r2SCAN ΔSCF on r2SCAN+rVV10 geometries run on bare RuAl(110), N atom (bonded to 2 H and C, and to Ru of the surface) of intact adsorbed MeNH2, coverage 1.00 per nm² (remark: its lab check passed, but had no case like this) finished: core-level N 1s binding energy (from the Fermi level, calibrated to one measured line) = 400.08 eV